{"compound": "HfO5W", "space_group": "Pm", "method": "DFT (PBE)", "mean bond length between the W site and its 6 nearest neighbours [Å]": 1.937}
{"compound": "O6Si2Zr", "space_group": "C222", "system": "+3% shear deformation between [001] and [100]", "method": "DFT (PBE)", "strain energy Es [meV/atom]": 0.863, "shear stress [GPa]": 0.580}